Mg2SiTe4 (I-42m); HSE06; calculated band gap: 2.39 eV
C4H6Cl10Ge4 (P-1), uniaxial strain ∥ [010]: +1%, transverse dimensions constant; r2SCAN+D3(BJ); calculated band gap: 4.39 eV
Ga3Co2Mn (P4/mmm); MS-B86bl; calculated band gap: 0.00 eV
Al6Ga2Co (P-62m); HSE06; calculated band gap: 0.00 eV
silicon monosulfide (Cmc21), uniaxial strain ∥ [100]: +2.25%, transverse dimensions constant; r2SCAN+D3(BJ) (remark: doubtful: the cells may differ in a second way, such as a distortion that only some of them made, so their differences needn't come from the stated change); calculated band gap: 0.23 eV
Au2Mg2Ba (I4/mmm), +1.5% uniaxial strain parallel to [001]; HSE06; calculated band gap: 0.00 eV
TiHf2SSe5 (P3m1), (0001)-plane biaxial strain: +1.5%; r2SCAN+D3(BJ); calculated band gap: 0.34 eV
In3Ag2Au4 (C2/m); HSEsol+SOC; calculated band gap: 0.00 eV
InSn2AgTe4 (Cmmm); PBEsol; calculated band gap: 0.00 eV
Ti3STe5 (P3m1); HSE06+D3(BJ); calculated band gap: 0.00 eV
TaVGe (I4/mmm), fixed HfTaGe cell; PBEsol; calculated band gap: 0.00 eV
ordered CuIn0.5Al0.5O2 (P2/m), (100)-plane biaxial strain: -1%; HSE06; calculated band gap: 2.10 eV